Calculated properties

TiGe2 (I4/mmm) by GGA-PBEsol => near-Fermi-level density of states (DOS, window half-width ≈ 0.2 eV) 0.907 states/eV per atom, average Fermi velocity 4.271 10⁵ m/s
AlSiS (#166), +1.5% biaxial strain parallel to (0001) by rev-vdW-DF2 => volume 22.0 Å^3/atom
ZnNiNa2O4 (#10) by GGA-PBEsol => volume 10.1 Å^3/atom
KSrTlCl6 (P312) by mTASK => calculated minimum direct energy gap 3.724 eV
GaTlLi2Te4 (#82) by SCAN+rVV10 => volume 31.3 Å^3/atom
GaCdSbSe (#160) by revM11 => calculated minimum direct energy gap 4.977 eV
GeSi5C2 (#25) by HISS => volume 14.6 Å^3/atom
CdAg2GeSeTe3 (#8), ε_[100] = +2%, uniaxial by MACE-MPA-0 (machine-learned potential) (remark: without LO-TO splitting) => highest phonon wavenumber at q = 0 (without LO–TO splitting) 198 cm⁻¹